r2SCAN+rVV10 run on cubic TaC (100) deposited on orthorhombic AgCd2GaS4 (100) (remark: this method failed a lab check: work of separation) finished: work of separation W_sep = 0.81 J m⁻²
r2SCAN+rVV10 run on SiO2 (0001) (quartz type)/Nb (110) interface (remark: this method failed its lab check) finished: work of separation W_sep = 0.28 J m⁻², W_adh (upper limit 2 × metal surface energy) = 0.28 J m⁻², contact angle (CA) = 153 degrees
r2SCAN with HSE06 band edges run on 4H-SiC (0001)/VSn2 interface (remark: this method failed its lab check) finished: n-type barrier height = 1.26 eV, p-type barrier height = 1.88 eV
r2SCAN+rVV10 with HSE06 band edges run on film of hexagonal Ti2GaC (0001) on cubic AlP (110) (remark: this method failed a lab check: a barrier's change between two metals on one substrate) finished: n-type barrier height = 0.42 eV, p-type barrier height = 1.85 eV
r2SCAN+rVV10 run on fluorite-structured SrF2 (111)/Al (111) interface (remark: this method failed a lab check: a work of adhesion's change between two substrates) finished: work of separation W_sep = 0.39 J m⁻², W_adh (upper limit 2 × metal surface energy) = 0.39 J m⁻², contact angle (CA) = 128 degrees
r2SCAN+rVV10 with HSE06 band edges run on HfSeS/InSe bilayer (remark: this method failed a lab check: barrier for holes) finished: Ev(InSe) - Ev(HfSeS) = -0.344 eV
r2SCAN+rVV10 with HSE06 band edges run on tetragonal ZnF2 (101)/cubic CrN (100) junction finished: Ev(ZnF2) - Ev(CrN) = -4.28 eV, Ec(ZnF2) - Ec(CrN) = 0.26 eV
r2SCAN+rVV10 with HSE06 band edges run on cubic K2PtCl6 (110)/cubic TiCoSb (110) junction finished: Ev(K2PtCl6) - Ev(TiCoSb) = -2.16 eV, Ec(K2PtCl6) - Ec(TiCoSb) = -0.64 eV
r2SCAN+rVV10 with HSE06 band edges run on film of cubic YPt2 (110) on cubic Cs2ZrCl6 (110) (remark: this method failed a lab check: a barrier's change between two metals on one substrate) finished: n-type barrier height = 0.34 eV, p-type barrier height = 4.58 eV
r2SCAN with HSE06 band edges run on CdTe (001)/TiAl2 interface (remark: this method failed its lab check) finished: n-type barrier height = 0.37 eV, p-type barrier height = 0.87 eV
r2SCAN+rVV10 run on F-43m AlAs(110) on Pmc21 ScAlN2(110) [wurtzite (10-10)] finished: work of separation W_sep = 1.26 J m⁻², closest atomic contact across the interface = 1.88 Å, interface dipole potential = 2.02 eV
r2SCAN with HSE06 band edges run on largely disordered Tc3Sr/Al2O3, with 4.5 O/nm² at the interface (remark: a learned potential made the glass; doubtful) finished: p-type barrier height = 4.779 eV
r2SCAN+rVV10 with HSE06 band edges run on Im-3m Cr(110) on F-43m InAs(110) (remark: this method failed a lab check: a barrier's change between two metals on one substrate) finished: n-type barrier height = -0.64 eV, p-type barrier height = 0.93 eV
r2SCAN run on ScB2 on 4H-SiC(0001) finished: areal energy density of the interface = 0.83 J m⁻²
r2SCAN run on ZnTe (001)/YAs interface finished: areal energy density of the interface = 0.26 J m⁻²
r2SCAN+rVV10 with HSE06 band edges run on hexagonal BaTiSi3O9 (11-20)/orthorhombic SiS2 (100) junction finished: Ev(BaTiSi3O9) - Ev(SiS2) = -2.49 eV, Ec(BaTiSi3O9) - Ec(SiS2) = -1.30 eV